* TaGaOBr₃Cl in P1: SevenNet-l3i5 (machine-learned potential) (remark: doubtful: it includes the strain energy of another functional's geometry) ΔH_mix relative to TaGaOCl₄ (C2) and TaGaOBr₄ (C2) -5.735 meV/atom